DFT results

SiLaON glass (31.8 at.% Si, 4.3 at.% La, 51.1 at.% O and 12.8 at.% N) by a learned potential => density 2.945 g/cm³, number density 71.16 atoms/nm³, mean coordination of the cations 4.304
ITZO glass (Zn:Sn:In = 44:37:19) by r²SCAN+rVV10 (remark: a learned potential made the glass) => density 6.412 g/cm³, Young's modulus 117 GPa, mean coordination of the cations 5.20, mean bond length 2.061 Å, formation energy -1.70 eV/atom